## the reaction CH3CHCH2* → CH3CHCH* + H* on Mo(111)
harmonic transition-state theory on RPBE//rev-vdW-DF2 results
log10 of the forward rate constant in s⁻¹ (200 °C): 7.5
log10 of the forward rate constant in s⁻¹ (300 °C): 8.5
log10 of the forward rate constant in s⁻¹ (400 °C): 9.2
log10 of the backward rate constant in s⁻¹ (300 °C, per site at unit coverages): 6.1
log10 of the reaction probability per collision from the gas (300 °C): -4.3

## melt-quenched amorphous InGaZnO<sub>4</sub> (quench rate 270 K/ps), In atom (bonded to 5 O at 2.07 to 2.20 Å), sample 6, generated by quenching, no defect introduced
HSE06 on r2SCAN geometries results
remark: such values missed their lab check, which had only other elements; a learned potential made the glass
quadrupole coupling C_Q of ¹¹⁵In: 373 MHz

## amorphous multicomponent oxide with In, Ga and Zn cations in a mole ratio of 3:2:1, O atom (bonded to 2 In and 1 Ga; 3.99 Å from the defect) at an O vacancy holding one H (charge -1; as H on metal; the missing O was bonded to 3 In and 1 Ga; nearest metals Ga at 1.6 Å, In at 1.7 Å, In at 2.3 Å, In at 2.5 Å and Ga at 3.7 Å)
DFT-r2SCAN results
remark: such values missed their lab check; a learned potential made the glass; it may ionize in a larger cell; metals trap two of the electrons, and in HSE06 such forms are almost never as stable as charge +1
quadrupole coupling C_Q of ¹⁷O: 5.87 MHz
field-gradient asymmetry η: 0.17

## the reaction Ru(EtCp)(dmpd)* → Ru(EtCp)* + dmpd* on Ru(10-15) precovered with 11.8 H per nm², 1.69 nm² cell, dmpd: 2,4-dimethylpentadienyl
harmonic transition-state theory on RPBE//rev-vdW-DF2 results
remark: may be too fast, as any rise to the separated fragments isn't counted
log10 of the reaction probability per collision from the gas (300 °C, if the layer doesn't block it): -11.0

## AlN (P63mc), cleavage through a sheet of interstitial N in the (10-10) plane, wurtzite structure, 1.62 N per nm² or 1 per 4 primitive cells of the plane, neutral cell, cut between atomic planes 1.79 Å apart, with Al and N outermost on both sides
DFT-r2SCAN results
largest atomic magnetic moment (rigidly separated, far apart): 0.44 μB

## uncovered (111) face of copper, S atom (bonded to 3 Cu of the surface) of reacted COS (split into CO (on Cu) and S (on Cu)), adsorption density 1.14 nm⁻²
r2SCAN ΔSCF on r2SCAN+rVV10 geometries results
remark: not checked against measurements; other products may be lower
core-level S 2p3/2 binding-energy shift (relative to S bonded to C in gaseous COS, after adding the adsorbate-free surface's work function): -5.25 eV
initial-state part of the S 2p3/2 shift (relative to S bonded to C in gaseous COS, after adding the adsorbate-free surface's work function): -0.80 eV
final-state (screening) part of the S 2p3/2 shift (relative to S bonded to C in gaseous COS, after adding the adsorbate-free surface's work function): -4.45 eV

## a-Al<sub>2</sub>O<sub>3</sub> (7.2 OH/nm²), reaction O-H* + Ru(tmm)(CO)3 → O-Ru(CO)3(tmm·H)* (Ru(tmm)(CO)3 = tricarbonyl(trimethylenemethane)ruthenium) at a full inhibitor layer of bis(dimethylamino)dimethylsilane (bound by SiMe2(NMe2)2 + H* → SiC4H12N* + C2H7N; 1.8 per nm²), surface cell area 1.11 nm², p = 10 Pa
transition-state theory on r2SCAN+rVV10 results
remark: not checked against measurements; an unconfirmed saddle; one patch of a glass that a learned potential made; the slab has a lower form; with estimated vibrations
log10 of the prefactor of the reaction from the adsorbed state in s⁻¹ (250 °C): 12.0
log10 of the rate constant of the reaction from the adsorbed state in s⁻¹ (250 °C): -1.4

## clean (110) facet of W, reaction [C5H4N]* + Hf(NEtMe)4 → NEtMe* + [C5H4N]Hf(NEtMe)3* (Hf(NEtMe)4 = tetrakis(ethylmethylamido)hafnium) at a full inhibitor layer of pyridine (bound by pyridine → C5H4N* + ½ H2; 4.7 per nm²), less one molecule per cell,, surface cell area 1.48 nm², p = 10 Pa
transition-state theory on r2SCAN+rVV10 results
remark: not checked against measurements; from a constrained structure, not a true saddle; with estimated vibrations
log10 of the prefactor of the reaction from the adsorbed state in s⁻¹ (250 °C): 9.4
log10 of the rate constant of the reaction from the adsorbed state in s⁻¹ (250 °C): -11.7

## gaseous Ir(OAc)2, name: bis(acetato)iridium
PBE0-D3(BJ)//ωB97X-D3(BJ) results
remark: not checked against measurements
vertical ionization energy: 8.02 eV
adiabatic ionization energy: 7.85 eV
vertical electron affinity: 1.00 eV
adiabatic electron affinity: 1.11 eV
anion vertical detachment energy: 1.29 eV

## Zn2SnO4 (P4122), La on Zn's site, on the 4c site with 4 O neighbours at a mean 1.99 Å
DFT-r2SCAN results
distance from the La atom to its nearest neighbour, O (charge +1): 2.21 Å
displacement of the La atom from the lattice site (charge +1): 0.05 Å

## amorphous W<sub>2</sub>N with one W atom replaced by Si, site-averaged
DFT-r2SCAN results
remark: not checked against measurements; a learned potential made the glass; some hops end in hardly any well; some hops differ from the host atom's; sites were chosen for an easy hop of the host's atom
activation energy of the vacancy hop relative to W's own (barrier difference less binding): -0.41 eV

## SiOCN (amorphous, 11 at% H, model formula Si<sub>40</sub>O<sub>40</sub>N<sub>18</sub>C<sub>10</sub>H<sub>14</sub>), reaction Si-N + HCl → Si-Cl + H-N of one molecule with one Si-N bond, a 1.74 Å bond chosen as representative, with 3 O and 1 N on the attacked Si and 1 H and 2 Si on the leaving N, whose other bonds make 107° and 139° with it
r2SCAN on r2SCAN+rVV10 geometries results
remark: the same calculation in r2SCAN+rVV10 missed its lab check on reaction energies; the glass is a bond-switching model; the attacked bond doesn't fully break
reaction energy (from the free gas and the empty glass, negative if favourable): 1.06 eV

## a-In<sub>2</sub>O<sub>3</sub> with interstitial H, q = -1, hydroxyl site: O coordinated by In (2.11 Å), In (2.24 Å), In (2.40 Å), next O 1.58 Å away from H
DFT-r2SCAN results
remark: a learned potential made the glass; this method's wavenumbers just missed their lab check
harmonic O-H stretch wavenumber: 2597 cm-1
O-H bond length: 1.022 Å
Bader charge of H: 0.61 e

## substitutional S at the Ir site 0.3 Å below the Al/Ir-terminated IrAl(110) surface, S shifts off the site during geometry optimization
RPBE on rescaled rev-vdW-DF2 geometries results
remark: the same calculation in rev-vdW-DF2 missed its lab check on pure metals; metastable, as the impurity lies lower away from the site
substitution energy (S taken from gaseous H2S minus H2, Ir returned to solid Ir): 0.44 eV
segregation energy (from the like site 4.4 Å deep, negative if this site is favored): -3.68 eV

## intermediate in the gas-phase ligand metathesis TiI4 + Al(C2H5)3 → Ti(C2H5)I3 + Al(C2H5)2I, singlet, with both the reactant and the product bonds
ωB97X-D3(BJ) results
Ti-I distance (bond that the reaction breaks): 2.86 Å
Ti-I Mayer bond order (bond that the reaction breaks): 0.64
Al-C distance (bond that the reaction breaks): 2.02 Å
Al-C Mayer bond order (bond that the reaction breaks): 0.67
Ti-C distance (bond that the reaction forms): 2.46 Å
Ti-C Mayer bond order (bond that the reaction forms): 0.49

## ZrCl<sub>3</sub>⁺ formation from gaseous ZrCl<sub>3</sub>I⁺ by neutral loss of I
ωB97M-V//ωB97X-D3(BJ) results
remark: not checked against measurements
dissociation energy at 0 K: 1.35 eV